Crystal, Space group, System, Functional, Minimum Ba–As interatomic distance in charge state +1 [angstrom], "off-center distance of the Ba dopant, charge state +1 [angstrom]", Minimum Ba–As interatomic distance in charge state 0 [angstrom], "off-center distance of the Ba dopant, charge state 0 [angstrom]", Minimum Ba–As interatomic distance in charge state -1 [angstrom], "off-center distance of the Ba dopant, charge state -1 [angstrom]"
Ga7AlAs8, F-43m, "Ba on Ga's site, an ordered alloy, on the 24g site with 4 As neighbours at a mean 2.46 Å", HSE, 2.90, 1.15, 2.93, 0.99, 2.95, 0.91